Within r²SCAN+rVV10, In₃Ca₃S₃I₂Cl in Cm (remark: doubtful) is found to have a mean electron mass of 1.02 electron masses.
LiAgS in F-43m was studied in r2SCAN meta-GGA (remark: without LO-TO splitting), where its top optical phonon equals 247 cm⁻¹.
Within MS-PBEl, BaMg2Pt in R3m is found to have a density of states within about 0.2 eV of the Fermi level of 0.600 states/eV per atom and a mean Fermi velocity of 4.747 10⁵ m/s.
Within DFT (PBEsol), Ti6AgGe in P-6m2 (remark: without LO-TO splitting) is found to have a top optical phonon of 292 cm⁻¹.